Simulation summary

formula  symmetry  method  ΘD (elastic) [K]
CdPb2SeS2  C2/c, no. 15  SevenNet-0 (machine-learned potential)  183.0
ordered In0.2Ga0.8As0.4Sb0.6  Imm2, no. 44  GGA-PBEsol  260.8
SnCaSi2O7  C2, no. 5  GGA-PBEsol  563.6
TaTi2Sb  P4/mmm, no. 123  GGA-PBEsol  372.7
Ca5Sb2OTe  P4/mmm, no. 123  GGA-PBEsol  301.9
Rb2LaYTe4  P2/m  GGA-PBEsol  177.3
Ir3Ru3W2  Amm2, no. 38  GGA-PBEsol  478.2
Ti2MoAl2  C2/m  HSE  520.0
CuAgZn  P3m1, no. 156  GGA-PBEsol  280.4
AuLa2Sb  P4/mmm, no. 123  GGA-PBEsol  175.3
Ba3OS2  P-3m1, no. 164  LDA  249.7
Co2WTa3  Fmm2, no. 42  GGA-PBEsol  339.9
PtSe  P4_2/mmc, no. 131  GGA-PBEsol  178.9
InZnLaSc  F-43m, no. 216  GGA-PBEsol  248.6
ordered Pb2CdSe2.5S0.5  C2/m, no. 12  SevenNet-0 (machine-learned potential)  190.3
Al2Ti3La3C2  Fmmm, no. 69  PET-MAD-S 1.6 (machine-learned potential)  346.5
LaSH  P-6m2  GGA-PBEsol  402.8
CoYH6  R-3m, no. 166  HSE  612.1
CuIrZr  Cmcm, no. 63  GGA-PBEsol  318.7
TlPS3  Immm  GGA-PBEsol  173.8
CrVO4-type GaPO4  -  GGA-PBEsol  627.4
HfScP2  R-3m, no. 166  GGA-PBEsol  438.3
CsHBrI  Pm  LDA  122.9
WB2  Pmmn, no. 59  GGA-PBEsol  705.6
Ba2CaSe3  P-3m1  GGA-PBEsol  237.2
PTaO4  Amm2, no. 38  MACE-MPA-0+D3(BJ) (machine-learned potential)  357.1
MgBeGeSiAs4  I-4  GGA-PBEsol  349.5
Co2Mo  Cmcm, no. 63  GGA-PBEsol  532.0
Al3PAs2  Cmc2_1, no. 36  PET-OMat-S (machine-learned potential)  424.1
In5NP4  I-4, no. 82  GGA-PBEsol  302.5
Pt8VNb  Cmmm, no. 65  GGA-PBEsol  312.0
InRbCs2F4  P2/m, no. 10  GGA-PBEsol  173.4